DFT results

crystal & symmetry & case & functional & remark & result \\
\hline
LaSH & No. 194 & - & LDA+U+SOC & - & mean electron effective mass 0.40 electron masses \\
PtCoNi$_{2}$Si$_{2}$ & No. 99 & keeping the PtPdNi$_{2}$Si$_{2}$ lattice & DFT-PBEsol & without LO-TO splitting & highest zone-center phonon frequency 441 cm⁻¹ \\
KIn$_{2}$ClBr$_{2}$ & No. 139 & - & DFT (r2SCAN) & - & hole mass (harmonic mean over directions) 0.381 m_e \\
MnCoZn$_{4}$ & No. 123 & - & hybrid DFT (HSE06) & doubtful & lowest optical phonon at the zone centre (negative if imaginary) 88.98 cm⁻¹ \\
YScS2 & P4/mmm & - & DFT-PBEsol & - & longitudinal speed of sound in a polycrystal 6.326 km/s; transverse speed of sound in a polycrystal 3.449 km/s; elastic Debye temperature 430.4 K \\
Ca$_{5}$B$_{3}$O$_{9}$F & No. 8 & - & DFT (r2SCAN) & - & calculated smallest direct gap 4.904 eV \\
Ge$_{5}$C$_{3}$ & No. 8 & -1% (001) biaxial strain & DFT (LDA) & - & volume 13.6 Å³ per atom \\
CdZn3S3Se & Pmm2 & - & WC & - & formation energy -0.77 eV per atom \\